With PBE+D3(BJ), we obtain for BiSbS3 [#12] a calculated band gap E_g of 0.50 eV.